DFT results

With r2SCAN meta-GGA, we obtain for Ce2AlTaN5 (cerium aluminum tantalum nitride) (Cmc21) a magnetic moment per atom of 0.00 Bohr magnetons per atom. With r2SCAN meta-GGA, we obtain for Ti3Ir2Ga intermetallic (P4/mmm) a bare plasma frequency ωpl of 3.53 eV, an rms band velocity at the Fermi level of 3.48 ×10⁵ m/s, a figure of merit ρ0λ of 14.8 ×10⁻¹⁶ Ω m², a lowest Drude plasma frequency of 2.16 eV, a largest principal plasma frequency of 4.05 eV and an electrical resistivity times electron mean free path (ρ·λ) for transport along the best axis of 11.0 ×10⁻¹⁶ Ω m². Calculations on SrOsCl6 (strontium osmium chloride) (R-3m) with r2SCAN+rVV10 yield a density of states effective mass for electrons of 8.9 m₀, a conduction-band effective DOS at 300 K of 6.7e+20 cm⁻³, a spacing of the two lowest conduction bands in the spin channel of the CBM of 0.00 eV, a hole effective mass of 7.6 m₀, a mh* (DOS) of 6.6 m₀ and an effective density of states for holes at T = 300 K of 4.3e+20 cm⁻³. Calculations on InVO2 (C2/m) with r2SCAN+U yield a ⟨q_Bader⟩(In) of 0.67 e, a ⟨q_Bader⟩(V) of 1.94 e and a ⟨q_Bader⟩(O) of -1.30 e. Calculations on HfTi2Zn3 (P-3m1) with r2SCAN meta-GGA yield a worst-axis ρ0λ of 40.8 ×10⁻¹⁶ Ω m². Calculations on Ca3Pd4In7 (C2/m) with r2SCAN meta-GGA yield a colour parameter L* of 86, a CIE 1976 a* coordinate of -1, a colour coordinate b* of 7 and a CIE 1976 a,b chroma of 7. Calculations on TlEuPS4 (Pnma) with r2SCAN+rVV10 yield a ⟨q_Bader⟩(Tl) of 0.66 e, a ⟨q_Bader⟩(Eu) of 1.55 e, a ⟨q_Bader⟩(P) of 1.54 e and a ⟨q_Bader⟩(S) of -0.94 e. Calculations on LaGaF (lanthanum gallium fluoride) (R-3m) with r2SCAN meta-GGA yield a r²SCAN energy gap without spin-orbit interaction of 0.42 eV.